a vacuum-separated Hf0.5Zr0.5O2 (101) slab containing 6 cation planes and constructed from the tetragonal structure (space group P42/nmc) (indexed on a 3.6 × 3.6 × 5.2 Å cell, Hf and Zr in alternate planes, bare, doped with 1 Si for Hf per 45 Å² cell, dopants in the outermost cation layer) was studied in PBEsol on r2SCAN+rVV10 geometries (remark: not checked against measurements; the doped film is only metastable), where its ΔE_sol (reactant α-cristobalite, product m-HfO2) equals 0.648 eV per Si and its change in the vacuum level difference across the slab relative to the undoped slab (surface closer to the dopants minus surface farther away) equals 0.77 eV. Within LDA on r2SCAN+rVV10 geometries, a free-standing (-111) film of 6 cation layers cut from monoclinic (P21/c) HfO2 (2×1 cell, bare, doped with 1 Si for Hf per 87 Å² cell, dopants in the middle layers) (remark: not checked against measurements) is found to have a ΔE_sol (reactant α-cristobalite, product m-HfO2) of 2.119 eV per Si and a magnitude of the change in the vacuum-level step ΔE_vac due to doping of 0.21 eV. a Pca2_1 ZrO2 (100) slab in vacuum (6 cation layers) (polar axis c, 1×2 cell, bare, doped with 1 Si for Zr per 51 Å² cell, dopants in the outermost cation layer) was studied in PBEsol on r2SCAN+rVV10 geometries (remark: not checked against measurements), where its ΔE_sol (reactant α-cristobalite, product m-ZrO2) equals -0.251 eV per Si and its change in the vacuum level difference across the slab relative to the undoped slab (surface closer to the dopants minus surface farther away) equals 0.79 eV.